Calculated properties

r2SCAN+rVV10 gives tetragonal TiAlN2(001) [rock salt (100)]/tetragonal copper(I) sulfide (101) (remark: this method failed a lab check: work of separation) an interface separation energy of 1.93 J/m2.